Crystal & Space group & Case & Method & Change of the cell's net moment with one S atom added [μB] \\
\hline
MgZr2N3 & Pnma & interstitial S & r²SCAN & 0.00 \\
hafnium tantalum carbide HfTaC$_2$ & R$\bar{3}$m & S$_\text{i}$ center & r²SCAN & 0.00 \\
V$_2$C (divanadium carbide) & Pbcn & S$_\text{i}$ center & r²SCAN & 0.00 \\
Sc$_2$CuGa$_8$ intermetallic & P4/mmm & S$_\text{i}$ center & r²SCAN & 0.00 \\
Ge$_2$AsTe$_6$ & C2/c & S$_\text{i}$ center & r2SCAN+rVV10 & 0.00 \\
magnesium zirconium oxide MgZr$_3$O & Cmcm & S$_\text{i}$ center & r²SCAN & 0.00 \\